Calculated properties

When c-hafnia is calculated with DFT-PBE, the m_e* is 0.82 m₀.

We ran DFT-PBE on TaLi2Te2 (P-4m2, No. 115) and found that its density is 5.955 g/cm³, its average nearest-neighbor distance is 2.777 Å, its lattice parameter a is 4.034 Å, its lattice parameter c is 7.712 Å and its mean distance between the tantalum site and the 4 closest atoms is 2.767 Å.